Calculations on ordered SnS0.5Se0.5 [P21/c] with PET-MAD-S 1.6 (machine-learned potential) (remark: doubtful: it relaxed to a cell whose proportions differ from the given one's by over 8%) yield a ΔHf of -0.5 eV atom⁻¹.